optB88-vdW gives neutral V_Si (site 1 of 2) in TiSi3O8 in C2 (supercell size: 24 atoms) a total magnetic moment per cell of 2 μB and a maximum local spin moment of 0.853 μB.
r²SCAN+rVV10 gives a neutral Mn-on-Te antisite (7-fold site) in K6MnTe4 in P63mc (44-atom cell) (remark: doubtful: the moment doesn't fit the electron count, so bands are partly filled on this k-mesh) a total magnetic moment per cell of 23.5 μB and a maximum local spin moment of 4.516 μB.